Computed values

With MACE-MPA-0 (machine-learned potential), we obtain for neutral V_Sb in PtSrSb in No. 187 (pure-element reservoirs, 24-atom supercell) a formation energy of 2.60 eV.
With PET-MAD-S 1.6 (machine-learned potential), we obtain for neutral V_Zn (site 1 of 4) in Zn8Zr3Hf in No. 156 (pure-element reservoirs, 36-atom supercell) a formation energy of 2.40 eV.
With DFT (PBEsol), we obtain for neutral Cu_i in SnCd3K2P4 in No. 1 (pure-element reservoirs, 30-atom supercell) a formation energy of 0.88 eV.
With DFT (PBEsol), we obtain for neutral V_O (site 4 of 4) in NbTaLu2O8 in No. 3 (pure-element reservoirs, 24-atom supercell) a formation energy of 6.32 eV.
Calculations on neutral Zr_i in ZrCuTlSe3 in No. 63 (pure-element reservoirs, 36-atom supercell) with PET-OMat-S (machine-learned potential) yield a formation energy of 0.81 eV.
With DFT (PBEsol), we obtain for neutral V_In (site 1 of 4) in In9La2Ca in No. 123 (pure-element reservoirs, 24-atom supercell) a formation energy of 1.04 eV.
With DFT-LDA, we obtain for neutral V_Pt (site 1 of 3) in Pt5YMg4 in No. 123 (pure-element reservoirs, 40-atom supercell) (remark: doubtful: it includes the strain energy of another functional's geometry) a formation energy of 2.02 eV.
Calculations on neutral Nb_W in WNbTiN3 in No. 156 (pure-element reservoirs, 24-atom supercell) with DFT (r2SCAN) yield a formation energy of -2.03 eV.